Compound, Symmetry, System, experiment, Method, Remark, Result
free-standing (110) slab of monoclinic (P21/c) Hf0.5Zr0.5O2 with 8 cation layers, -, "Hf and Zr in alternate planes, with 3 NH3 taken up on each face per 38 Å² cell", -, LDA on r2SCAN+rVV10 geometries, not checked against measurements, "E_surf (mean of both faces, relative to the crystal and free NH3 at 0 K) 0.02 J/m2; excess energy over the bulk monoclinic (P21/c) polymorph and free NH3 molecules at 0 K 5.4 meV per cation; energy of the uncleaved crystal above the bulk monoclinic phase (space group P21/c) 0.3 meV per cation; energy of adsorption on the initially bare film, per NH3 (negative when energetically favoured) -1.289 eV"
a free-standing (010) film of 6 cation layers cut from polar orthorhombic (Pca21) HfO2, -, "polar axis c, 1×2 cell, bare", -, r2SCAN on r2SCAN+rVV10 geometries, not checked against measurements; it may have no barrier to the lower form; only metastable, E_surf (mean of both faces) 2.08 J/m2; relative energy ΔE referenced to monoclinic P21/c bulk 631.2 meV per cation; magnitude of the vacuum-level step across the film 0.00 eV
(775)-oriented cubic Ni surface, "Fm-3m, No. 225", "unreconstructed, vicinal to (111)", "Ni (Fm-3m): mean surface energy 2.385 J/m² (high temperature, printed temperature unit doubtful)", LDA on rescaled PBEsol geometries, not checked against measurements, E_surf 2.69 J/m2
W, Im-3m, "(433) surface, unreconstructed, vicinal to (211)", W (Im-3m): mean surface energy 2.9 J/m², PBEsol, not checked against measurements, E_surf 3.94 J/m2
free-standing α-PbO2-type (Pbcn) TiO2(100) slab with 6 cation layers, -, "indexed on a 4.5 × 5.5 × 4.9 Å cell, with 1 H2O taken up on each face per 27 Å² cell", -, PBEsol on r2SCAN+rVV10 geometries, the same calculation in r2SCAN+rVV10 missed its lab check, "E_surf (mean of both faces, relative to the crystal and free H2O at 0 K) 0.48 J/m2; energy of adsorption on the initially bare film, per H2O (negative when energetically favoured) -1.367 eV"
(430)-oriented cubic Ir surface, "Fm-3m, No. 225", "unreconstructed, vicinal to (110)", -, LDA on rescaled PBEsol geometries, not checked against measurements, E_surf 3.60 J/m2
"free-standing ZrO2 slab (parent phase: tetragonal P42/nmc, orientation: (112), cation layers: 8)", -, "indexed on a 3.6 × 3.6 × 5.2 Å cell, with 1 × (O replaced by NH) on each face per 37 Å² cell", -, one-shot HSE06 on r2SCAN+rVV10 orbitals and geometries, not checked against measurements, "E_surf (mean of both faces, relative to the crystal and free NH3 and H2O at 0 K) 1.91 J/m2; formation energy relative to bulk monoclinic P21/c and gas-phase NH3 and H2O at 0 K 648.1 meV per cation"
free-standing α-PbO2-type (Pbcn) GeO2(110) slab with 4 cation layers, -, "indexed on a 4.3 × 5.3 × 4.8 Å cell, with 2 HF taken up on each face per 33 Å² cell", -, one-shot HSE06 on r2SCAN+rVV10 orbitals and geometries, not checked against measurements, "E_surf (mean of both faces, relative to the crystal and free HF at 0 K) -0.61 J/m2; energy with respect to bulk rutile (P42/mnm) and gas-phase HF at 0 K -39.7 meV per cation; total energy of the uncleaved crystal relative to that of bulk rutile (space group P42/mnm) 115 meV per cation; energy of adsorption on the initially bare film, per HF (negative when energetically favoured) -1.938 eV"